Computed values

Crystal & Space group & System & Method & Remark & Result \\
\hline
A15 V$_3$Al & - & - & GGA-PBEsol & - & N(E) within ~0.2 eV of E$_F$ 1.841 states/eV per atom; DOS spin polarization near E$_F$ 1.23 %; maximum spin magnetic moment on a single atom 0.138 μ_B \\
Mn$_4$Pt$_4$BiSb$_3$ & P$\bar{4}$3m, no. 215 & - & HSE & - & E$_f$ -0.67 eV/atom \\
CdRhPdZn & F$\bar{4}$3m, no. 216 & - & GGA-PBEsol & - & E$_f$ -0.34 eV/atom \\
NbRu$_2$Ga & Fm$\bar{3}$m, no. 225 & same cell size and shape as VRu$_2$Ga & HSE & - & calculated band gap 0.00 eV \\
Au3AsTe4 & I-42m & +0.75% biaxial strain in the (001) plane & HSE & - & calculated band gap 0.00 eV \\
CaBr$_3$ & P$\bar{1}$, no. 2 & - & r²SCAN & - & ρ$_{calc}$ 3.486 g/cm3; average nearest-neighbor distance 2.763 angstrom; unit-cell parameter a 5.489 angstrom; b lattice parameter 6.864 angstrom; lattice constant c 7.880 angstrom; Ca-site bond length averaged over the 7 nearest neighbours 3.086 angstrom \\
TaAu$_2$Al & P6$_3$/mmc, no. 194 & - & r²SCAN & - & N(E) within ~0.2 eV of E$_F$ 0.464 states/eV per atom \\
CrIn$_2$SbO$_8$ & Cmmm, no. 65 & same cell size and shape as MoIn$_2$SbO$_8$ & r2SCAN-L & - & maximum spin magnetic moment on a single atom 1.216 μ_B \\
HfZrTiTeS$_5$ & P1, no. 1 & - & r2SCAN+D3(BJ) & - & atomic volume 23.3 Å³ per atom \\
In$_3$GaAl$_2$N$_6$ & P3m1, no. 156 & (0001) biaxial strain, ε = +2.4% & HSE & without LO-TO splitting & ω$_{max}$(Γ) 796 cm⁻¹ \\
ordered Ga$_{0.75}$Al$_{0.25}$As$_{0.25}$Sb$_{0.75}$ & Pmm2, no. 25 & (100) biaxial strain, ε = +2.4% & GGA-PBEsol & - & strain energy 9.896 meV per atom; mean in-plane stress σ$_∥$ (positive = tensile) 2.363 GPa \\
Mg2Cl3Br & Pmm2 & - & LDA & - & E$_f$ -1.88 eV/atom \\